Simulation summary

Ge dangling bond (backed by two Si and one Ge) with added SH near the interface of SiO2 on relaxed Si0.5Ge0.5(001), distance from interface 1 into the Si₀.₅Ge₀.₅: 0.9 Å; HISS (remark: one site in one model; the site was built around H, so may be tight; a lower structure may be missing; not checked against measurements); passivation reaction energy (negative if exothermic) exchanging atoms with orthorhombic S8 and H2 molecules (Fermi level at mid-gap of Si0.5Ge0.5) -1.30 eV; passivation reaction energy (negative if exothermic) from H2S, releasing 1/2 H2 (Fermi level at mid-gap of Si0.5Ge0.5) -0.80 eV